* C2H8ClNOPb (#2): r2SCAN+D3(BJ) average volume per atom 12.6 Å3/atom
* Ge5SiC4 (#44): r2SCAN average volume per atom 13.9 Å3/atom
* CrTi2NbN4 (I-4m2): r2SCAN average volume per atom 9.8 Å3/atom
* FeCuCl3I (#1): PBEsol (remark: not the ground state) average volume per atom 28.0 Å3/atom